DFT results

crystal & system & functional & remark & ⁷¹Ga C_Q [MHz] \\
\hline
a-InGaZnO$_4$ cooled at a rate of 3 × 10¹² K/s & Ga atom (bonded to 4 O; 2.00 Å from the defect) at an O vacancy (charge +2; the missing O was bonded to 2 Ga and 1 Zn; nearest metals Ga at 1.9 Å, Zn at 1.9 Å, Ga at 2.0 Å, Zn at 3.2 Å and Zn at 3.3 Å) & HSE06 on r2SCAN geometries & such values missed their lab check; a learned potential made the glass; the sign means little, as η is near 1 & -31.1 \\